First-principles data

* rock-salt LuS(001) surface [Fm-3m, #225], 8.0 Å thick layer: PBEsol density of states within about 0.2 eV of the Fermi level 0.306 states/eV per atom
* PtSn2S4Se2, Sb replacing Se (Sb_{Se}) in a sheet, 1 of 6 replaced: PBEsol (remark: doubtful) work function 5.8 eV
* WIrO4 [Cmmm], (100) surface, 6.6 Å film: BLYP (remark: doubtful: it includes the strain energy of another functional's geometry) surface energy 1.2 J/m²
* SnHfS2Se2 [P2/m, #10]: LDA (remark: doubtful) density of states within about 0.2 eV of the Fermi level 0.184 states/eV per atom